Computed values

r2SCAN+rVV10 predicts that Mn4SeS3 (P4/mmm, no. 123) has a volume per atom of 17.7 Å³/atom. r2SCAN+rVV10 gives Rb2AgRhF6 (Fm-3m, no. 225) a volume per atom of 16.0 Å³/atom. DFT-HSE06 gives LiCdSb (F-43m, no. 216) a static k value of 27.3. DFT-r2SCAN gives Sr2LaTaO6 (P21/c, no. 14) a volume per atom of 15.1 Å³/atom.